First-principles data

With r²SCAN+rVV10, we obtain for the band of the rock of CH3 bonded to N (the highest in wavenumber of 3 such; 3 modes per cell) at the reacting site after the step HfCp(NMe2)3 → Hf(C5H5)(NMe2)2* + NMe2* on bare Si(100), with buckled dimers (p(2×2)) (1.2 nm² cell) (remark: the product may have lower forms) a portion of the band attributable to the stated motion of 71 %.

Calculations on interstitial Pt in InAlP2 (P-4m2) with DD-RSH-CAM (remark: a lower state may be missing; a charge may not be stable; this method missed its lab check) yield a maximum stable charge state, q<sub>max</sub> of 2 e.

With r²SCAN on r²SCAN+rVV10 geometries, we obtain for hexagonal 2H-MoS<sub>2</sub> (P63/mmc) with Mo sites 3.12% occupied by Nb (5.8×10²⁰ dopants/cm³) (layered crystal in bulk form, neutral dopant superlattice, r2SCAN+rVV10 cell parameters of the undoped host, SOC excluded) (remark: not checked against measurements) a number of free holes contributed by each dopant atom of 1.

Calculations on Ga<sub>Zr</sub>–Sc<sub>Zr</sub> in monoclinic zirconium dioxide (charge -1, spin 1/2, about C1 symmetry, nucleus: O with 3 Zr at 2.05 to 2.20 Å, 2.73 Å from the atom with the most spin) with PBEsol on HSE06 geometries (remark: this charge is never the stable one; the sign means little, as η is near 1) yield an e²qQ/h for ¹⁷O of 1.09 MHz.

With r²SCAN, we obtain for an In atom (with a share of the trapped electrons; neighbours O at 2.14, 2.16, 2.18 and 2.32 Å; nearest metal Ga at 2.58 Å; 4.2 Å from the defect) at interstitial H (charge -1; as a hydroxyl; nearest metals Zn at 2.5 Å, Ga at 2.5 Å, Zn at 2.6 Å, Ga at 2.7 Å and Zn at 2.8 Å) in amorphous In-Ga-Zn oxide (In:Ga:Zn = 1:1:2) (remark: such values missed their lab check, which had only other elements; a learned potential made the glass; metals trap two of the electrons, and in HSE06 such forms are almost never as stable as charge +1; includes a lasting rearrangement of the glass) an indium-115 quadrupolar coupling C_Q of 243 MHz and a η<sub>Q</sub> of 0.68.

Calculations on an O atom (bonded to 3 Ga at 1.96 to 2.02 Å and 1 In at 2.24 Å; 3.0 Å from the defect's centre; 6.3 Å into the amorphous InGa3Zn2O8 from the other interface) at interstitial O (charge -2; 6.5 Å into the amorphous InGa3Zn2O8 from the interface) in a stack of amorphous Al<sub>2</sub>O<sub>3</sub> on an amorphous InGa<sub>3</sub>Zn<sub>2</sub>O<sub>8</sub> substrate with PBEsol ΔSCF on HSE06 geometries (remark: atoms' shifts narrowly missed their lab check; one small model of the interface; includes a wider rearrangement of the stack; atoms move off their sites) yield an O 1s XPS peak shift toward higher binding energy from the average position inside the amorphous InGa<sub>3</sub>Zn<sub>2</sub>O<sub>8</sub> before the defect is introduced of -0.99 eV, an initial-state contribution to the O 1s core-level shift relative to the mean line position inside defect-free amorphous InGa<sub>3</sub>Zn<sub>2</sub>O<sub>8</sub> of -0.98 eV and a final-state contribution to the O 1s core-level shift relative to the mean line inside defect-free amorphous InGa<sub>3</sub>Zn<sub>2</sub>O<sub>8</sub> of -0.01 eV.

With DD-r²SCAN, we obtain for S<sub>C</sub>–C<sub>i</sub> in 4H-silicon carbide (at the h site of C, total magnetic moment 0 μ_B for q = +2 and 1 μ_B for q = +1) (remark: it has rearranged away from the named sites; the pair isn't bound at some charges; other motions may carry the capture; the carrier changes its orbital on the way; such barriers missed their lab check, and real ones can be far lower) a Marcus-theory energy barrier to electron capture, initial charge +2 of 0.61 eV.

With DFT-LDA, we obtain for Si-doped tetragonal Hf<sub>0.25</sub>Zr<sub>0.75</sub>O<sub>2</sub> (P42/nmc) with 6.25% of the cation sites substituted (zero external stress, random alloy modelled by one Zr<sub>23</sub>Hf<sub>7</sub>Si<sub>2</sub>O<sub>64</sub> SQS) (remark: the same calculation in r2SCAN+rVV10 missed its lab check; a more distorted form of the stress-free polar phase is lower) an E − E_Pca2_1 of -36.3 meV per formula unit.

With optB86b-vdW, we obtain for two GaSe-type In<sub>2</sub>SSe layers, S-In-In-Se (from the bottom) on Se-In-In-S (from the bottom), AbbA BaaB stacked (registry given bottom first, anions in caps) (remark: not checked against measurements) a frequency of the shearing vibration between rigid layers of 14.2 cm^-1 and an out-of-plane rigid-layer mode frequency of 26.3 cm^-1.

Calculations on the gas-phase conversion of SiH<sub>2</sub>I<sub>2</sub> to SiH<sub>2</sub>ISiCl<sub>3</sub> via silylation by SiHCl<sub>3</sub> with release of HI with transition-state theory with Eckart tunneling on ωB97M-V//ωB97X-D3(BJ) (remark: not checked against measurements) yield a log10 of the high-pressure-limit rate constant (cm³ molecule⁻¹ s⁻¹) at 100 °C of -48.3, a log10 of the high-pressure-limit rate constant (cm³ molecule⁻¹ s⁻¹) at 200 °C of -41.2, a log10 of the high-pressure-limit rate constant (cm³ molecule⁻¹ s⁻¹) at 300 °C of -36.6 and a log10 of the high-pressure-limit rate constant (cm³ molecule⁻¹ s⁻¹) at 400 °C of -33.3.

With HSE, we obtain for OH on Se's site in free-standing monolayer WSe2 (2H) under 2% biaxial compression (remark: such values missed their lab check) a (1+/0) thermodynamic transition level above the valence band edge of 1.44 eV, a (1+/0) thermodynamic transition level below the conduction band edge of 0.71 eV, a (+1/0) charge transition level relative to the vacuum level of -3.96 eV, a (0/1-) thermodynamic transition level above the valence band edge of 1.95 eV, a (0/1-) thermodynamic transition level below the conduction band edge of 0.20 eV and a (0/-1) charge transition level relative to the vacuum level of -3.45 eV.

Calculations on a surface Si atom (bonded to Si and Ge, and to F and N of the adsorbate; 0.4 Å below the adsorbate-free surface's top heavy atom) beside reacted NF3 (split into FN (on Ge and Si), F (on Si) and F (on Ge)) on clean Si<sub>0.5</sub>Ge<sub>0.5</sub>(100)-p(2×2) with buckled dimers (0.82 nm⁻² coverage) with r²SCAN+rVV10 (remark: one random arrangement of the alloy; other products may be lower) yield a bond distance R(Si–Si) of 2.35 Å, an internuclear distance of the silicon-germanium bond of 2.39 Å, a distance from surface Si to the bonded F atom of the adsorbate of 1.60 Å and a distance from surface Si to the bonded N atom of the adsorbate of 1.76 Å.

Calculations on H<sub>i</sub>–O<sub>i</sub> in m-hafnia (total magnetization (μB): 1 for q = -2, 0 for q = -3, metastable minimum for q = -3) with HISS (remark: one charge is never the lowest (negative U); the pair isn't bound at some charges; such values missed their lab check) yield an E<sub>rel</sub> (q = -2, from the q = -3 geometry) of 2.97 eV.

Calculations on an In atom (bonded to 6 O; 3.98 Å from the defect) at an O vacancy (charge +2; the missing O was bonded to 2 In, 1 Ga and 1 Zn; nearest metals Ga at 1.6 Å, Zn at 2.1 Å, In at 2.6 Å, In at 2.8 Å and Zn at 3.4 Å) in amorphous mixed oxide of indium, gallium and zinc in the atomic proportions 2:1:2 with LAK on r²SCAN geometries (remark: such values missed their lab check, which had only other elements; a learned potential made the glass) yield an indium-115 quadrupolar coupling C_Q of -188 MHz.

Calculations on the point defect Sc<sub>Si</sub> in sinoite (disilicon dinitride oxide) (M<sub>tot</sub> = 1 μ_B at q = 0, M<sub>tot</sub> = 0 μ_B at q = -1) with HISS (remark: this method missed its lab check) yield a (0/1-) thermodynamic transition level above the valence band edge of 1.32 eV and a (0/1-) thermodynamic transition level below the conduction band edge of 6.11 eV.

Calculations on the band of the free N-H stretch of hydrogen-bonded NH2 bonded to Hf and Si (the lower in wavenumber of 2 such; one mode per cell) at the reacting site after the step N-HfCl(NH2)2* + NH3 → N-Hf(NH2)3* + HCl (earlier: HfCl4 binds at N-H and loses Cl as HCl, then NH3 replaces the grafted group's Cl with NH2, releasing HCl (twice)) on β-Si<sub>3</sub>N<sub>4</sub>(0001) with NH<sub>2</sub> and NH coverages of 6.0 and 6.0 nm⁻² (1.5 nm² supercell) with GGA-PBEsol (remark: such values missed their lab check in r2SCAN+rVV10; the product may have lower forms) yield a harmonic vibrational wavenumber ν̃ of 3397 cm^-1.